## Cu2Sb-type MnAlGe (space group P4/nmm)
r2SCAN, from the optical spectrum results
intraband plasma frequency: 3.63 eV

## PZr3 (space group P4_2/n)
r2SCAN, from the optical spectrum results
intraband plasma frequency: 1.54 eV

## Fe4MgNb (space group F-43m)
r2SCAN, from the optical spectrum results
intraband plasma frequency: 3.04 eV

## SZr3 (space group P4_2/n)
r2SCAN, from the optical spectrum results
intraband plasma frequency: 1.58 eV

## B4MnVW2 (space group Imm2)
r2SCAN, from the optical spectrum results
intraband plasma frequency: 3.38 eV

## ThAu2Si2 (space group I4/mmm)
r2SCAN, from the optical spectrum results
intraband plasma frequency: 4.26 eV

## Al5Zn (space group P4/mmm)
r2SCAN, from the optical spectrum results
intraband plasma frequency: 11.07 eV

## Al3Fe4Si (space group P4/mmm)
r2SCAN, from the optical spectrum results
intraband plasma frequency: 2.87 eV